DFT results

crystal; case; method; remark; result
bare Cu(111); "reaction [C8H17O3P]H* + RuO4 → [C8H17O3P]ORuO2(OH)* at a full inhibitor layer of octylphosphonic acid (bound by OctPO3H2 → PC8H18O3* + ½ H2; 5.4 per nm²), 1.48 nm² cell"; r2SCAN+rVV10; not checked against measurements; "transition-state energy referenced to the reactants at infinite separation 0.63 eV; transition-state energy relative to the adsorbed state 1.13 eV; energy of the adsorbed products relative to the separated reactants -1.24 eV"
amorphous HfO₂ with 6.7 OH per 100 Å² of surface; "reaction Hf(NMe2)4 → HfC8H24N4(H)* (in which the surface's O-H bond parts, with what it took from the surface in brackets; Hf(NMe2)4 = tetrakis(dimethylamido)hafnium) at a full inhibitor layer of benzoic acid (bound by PhCOOH + OH* → C7H5O2* + H2O; 5.0 per nm²), less one molecule per cell,, in-plane cell area 1.19 nm²"; optB88-vdW//r2SCAN+rVV10; "not checked against measurements; from a constrained structure, not a true saddle; one patch of a glass that a learned potential made"; "transition-state energy referenced to the reactants at infinite separation 0.57 eV; transition-state energy relative to the adsorbed state 1.57 eV"
native cobalt oxide, modelled as wurtzite CoO(0001) with 5.7 bridging OH/nm²; reaction Mo(C6H6)2 → C12H11Mo* + H* (by C-H scission), in-plane cell area 1.40 nm²; optB88-vdW//r2SCAN+rVV10; "r2SCAN+rVV10 missed its lab check on barriers; a lower path may exist; a structure isn't fully relaxed; this method nearly closes the oxide's gap"; transition-state energy referenced to the reactants at infinite separation 0.73 eV
hydroxyl-covered hexagonal La₂O₃(0001) (OH coverage 10.0 nm⁻²); reaction O-H* + HfCp(NMe2)3 → O-Hf(NMe2)3* + CpH (HfCp(NMe2)3 = (cyclopentadienyl)tris(dimethylamido)hafnium), in-plane cell area 1.20 nm²; HSE06-D3(BJ)//r2SCAN+rVV10; "r2SCAN+rVV10 missed its lab check on barriers; a lower path may exist; other bonds change too; the slab has a lower form; the surface has many forms, and lower ones may exist"; transition-state energy referenced to the reactants at infinite separation -0.89 eV
amorphous SiO2 with 4.1 OH per nm²; "reaction O-H* + Ru(EtCp)2 → O-Ru(EtCp)* + EtCpH (Ru(EtCp)2 = bis(ethylcyclopentadienyl)ruthenium) at a full inhibitor layer of (dimethylamino)dimethyl(3,3,3-trifluoropropyl)silane (bound by SiMe2(C2H4CF3)(NMe2) + H* → SiC5H10F3* + C2H7N; 2.1 per nm²), less one molecule per cell,, 1.45 nm² cell"; r2SCAN+rVV10; "not checked against measurements; from a constrained structure, not a true saddle; one patch of a glass that a learned potential made; the slab has a lower form"; "transition-state energy referenced to the reactants at infinite separation 1.40 eV; transition-state energy relative to the adsorbed state 2.56 eV"
pristine W(110); "reaction Mo(NMe2)4 → C8H23MoN4* + H* (by C-H scission; Mo(NMe2)4 = tetrakis(dimethylamido)molybdenum) at a full inhibitor layer of aniline (bound by aniline → C6H6N* + ½ H2; 2.7 per nm²), less one molecule per cell,, in-plane cell area 1.48 nm²"; r2SCAN+rVV10; "not checked against measurements; an unconfirmed saddle"; "transition-state energy referenced to the reactants at infinite separation -0.37 eV; ΔETS, inhibited minus uninhibited surface, each at its best site 4.02 eV"
disordered RuO2 layer on Ru(0001), with 3.8 OH per nm² (a model of ruthenium's native oxide); "reaction Ru(chd)(CO)3 → C9H7O3Ru* + H* (by C-H scission; Ru(chd)(CO)3 = tricarbonyl(1,3-cyclohexadiene)ruthenium), 1.57 nm² cell"; RPBE//r2SCAN+rVV10; "r2SCAN+rVV10 missed its lab check on barriers; its electronic state is in doubt; one patch of a glass that a learned potential made"; transition-state energy referenced to the reactants at infinite separation 1.44 eV
bare TiN(100); "reaction AlH3(NMe3) → AlH3* + NMe3* (AlH3(NMe3) = trihydrido(trimethylamine)aluminium) at a full inhibitor layer of butanethiol (bound by BuSH → C4H9S* + ½ H2; 5.6 per nm²), 1.78 nm² cell"; r2SCAN+rVV10; "not checked against measurements; from a constrained structure, not a true saddle; the inhibitors move aside, over an unknown barrier; the reference layer relaxed to a lower form"; "transition-state energy referenced to the reactants at infinite separation 4.24 eV; transition-state energy relative to the adsorbed state 4.51 eV; ΔETS, inhibited minus uninhibited surface, each at its best site 5.73 eV"
a-Si₃N₄ slab terminated by NH₂ (4.3 nm⁻²) and NH (4.3 nm⁻²); reaction N-H* + HfCp(NMe2)3 → N-Hf(C5H5)(NMe2)2* + HNMe2 (HfCp(NMe2)3 = (cyclopentadienyl)tris(dimethylamido)hafnium), in-plane cell area 1.16 nm²; optB88-vdW//r2SCAN+rVV10; "r2SCAN+rVV10 missed its lab check on barriers; its edge-sharing tetrahedra may be unusually reactive; one patch of a glass that a learned potential made; the slab has a lower form"; transition-state energy referenced to the reactants at infinite separation -0.61 eV
amorphous Si₂N₂O functionalized with NH₂ at 1.7/nm², OH at 3.4/nm² and NH at 3.4/nm²; reaction N-H* + Hf(OtBu)4 → N-Hf(OtBu)3* + tBuOH (Hf(OtBu)4 = tetrakis(tert-butoxo)hafnium), in-plane cell area 1.18 nm²; ωB97M-V//r2SCAN+rVV10; "r2SCAN+rVV10 missed its lab check on barriers; crowded by its periodic images; its edge-sharing tetrahedra may be unusually reactive; one patch of a glass that a learned potential made; the slab has a lower form"; transition-state energy referenced to the reactants at infinite separation -0.71 eV
pristine Mo(110); "reaction Mo(CO)6 → Mo(CO)5* + CO* at a full inhibitor layer of butyltrihydroxysilane (bound by Si(nBu)(OH)3 → SiC4H11O3* + ½ H2; 5.2 per nm²), less one molecule per cell,, in-plane cell area 1.54 nm²"; rev-vdW-DF2//r2SCAN+rVV10; "not checked against measurements; from a constrained structure, not a true saddle; the reference layer relaxed to a lower form"; "transition-state energy referenced to the reactants at infinite separation 4.23 eV; transition-state energy relative to the adsorbed state 4.61 eV; ΔETS, inhibited minus uninhibited surface, each at its best site 8.85 eV"
clean c-TaN(100), distorted; "reaction Ta(NMe2)5 → Ta(NMe2)4* + NMe2* (Ta(NMe2)5 = pentakis(dimethylamido)tantalum) at a full inhibitor layer of aniline (bound by aniline → C6H6N* + ½ H2; 3.9 per nm²), less one molecule per cell,, in-plane cell area 1.54 nm²"; rev-vdW-DF2//r2SCAN+rVV10; "not checked against measurements; from a constrained structure, not a true saddle; its electronic state is in doubt; the ideal slab's distortion is peculiar to this cell"; "transition-state energy referenced to the reactants at infinite separation 1.68 eV; transition-state energy relative to the adsorbed state 2.54 eV; ΔETS, inhibited minus uninhibited surface, each at its best site 3.69 eV"
adsorbate-free (010) face of NiSi (Miller indices referred to the Pnma cell with b shortest); "reaction Ru(dmbd)(CO)3 → C9H9O3Ru* + H* (by C-H scission; Ru(dmbd)(CO)3 = tricarbonyl(2,3-dimethylbutadiene)ruthenium), in-plane cell area 1.13 nm²"; rev-vdW-DF2//r2SCAN+rVV10; "r2SCAN+rVV10 missed its lab check on barriers; a lower path may exist; the slab has a lower form"; transition-state energy referenced to the reactants at infinite separation -0.46 eV
amorphous MoO₃ with an OH density of 4.1 nm⁻², as a model of native Mo oxide; "reaction O-H* + Ru(tmm)(CO)3 → O-Ru(CO)3(tmm·H)* (Ru(tmm)(CO)3 = tricarbonyl(trimethylenemethane)ruthenium) at a full inhibitor layer of pyridine (bound by pyridine → C5H4N* + H*; 2.0 per nm²), less one molecule per cell,, in-plane cell area 1.46 nm²"; r2SCAN+rVV10; "not checked against measurements; a structure isn't fully relaxed; from a constrained structure, not a true saddle; one patch of a glass that a learned potential made"; "transition-state energy referenced to the reactants at infinite separation -0.04 eV; transition-state energy relative to the adsorbed state 0.76 eV; ΔETS, inhibited minus uninhibited surface, each at its best site -0.09 eV"
OH/H-terminated Si₀.₅Ge₀.₅(100) (Si-OH and Ge-H on every dimer, alternating from side to side along the row); "reaction Ge-H* + MoCl5 → Ge-MoCl4* + HCl at a full inhibitor layer of (dimethylamino)trimethylsilane (bound by SiMe3(NMe2) + H* → SiC3H9* + C2H7N; 3.3 per nm²), in-plane cell area 1.22 nm²"; r2SCAN+rVV10; "not checked against measurements; an electron may have moved between the precursor and the surface; from a constrained structure, not a true saddle; one random arrangement of the alloy"; "transition-state energy referenced to the reactants at infinite separation 3.26 eV; transition-state energy relative to the adsorbed state 4.01 eV; ΔETS, inhibited minus uninhibited surface, each at its best site 4.08 eV"
pristine Ru(0001); reaction Cu(dmap)2 → Cu(dmap)* + dmap* (Cu(dmap)2 = bis(1-dimethylamino-2-propoxo)copper), in-plane cell area 1.57 nm²; rev-vdW-DF2//r2SCAN+rVV10; "r2SCAN+rVV10 missed its lab check on barriers; a higher saddle may lie on the way"; transition-state energy referenced to the reactants at infinite separation -2.88 eV
pristine Pt(111); "reaction [C2H3O2]* + Hf(NMe2)4 → NMe2* + [C2H3O2]Hf(NMe2)3* (Hf(NMe2)4 = tetrakis(dimethylamido)hafnium) at a full inhibitor layer of acetic acid (bound by AcOH → C2H3O2* + ½ H2; 7.2 per nm²), less one molecule per cell,, in-plane cell area 1.67 nm²"; optB88-vdW//r2SCAN+rVV10; "not checked against measurements; from a constrained structure, not a true saddle"; "transition-state energy referenced to the reactants at infinite separation 2.22 eV; transition-state energy relative to the adsorbed state 3.76 eV"
amorphous Al2O3 with 7.2 OH per nm²; "reaction [C6H5N]H* + InMe3 → [C6H5N]InMe2* + CH4 (InMe3 = trimethylindium) at a full inhibitor layer of aniline (bound by aniline + OH* → C6H6N* + H2O; 4.5 per nm²), less one molecule per cell,, 1.11 nm² cell"; HSE06-D3(BJ)//r2SCAN+rVV10; "not checked against measurements; one patch of a glass that a learned potential made; the slab has a lower form"; "transition-state energy referenced to the reactants at infinite separation 0.43 eV; transition-state energy relative to the adsorbed state 1.58 eV; energy of the adsorbed products relative to the separated reactants -0.85 eV; net reaction energy with reactants and products at infinite separation -0.99 eV"